hybrid DFT (HSE06) run on SrPbLa2CoTe2O12 [R3], on the lattice of BaSrLa2CoTe2O12 finished: net moment = 0.16 μB per atom
hybrid DFT (HSE06) run on AuC2Na [P4/mmm], -1% (001) biaxial strain finished: lattice constant a = 3.756 Å, lattice constant c = 5.210 Å, density = 5.513 g/cm³, mean distance to the nearest neighbour = 1.796 Å, shortest distance from Au to its first shell of neighbours = 1.988 Å, longest distance from Au to its first shell of neighbours = 1.988 Å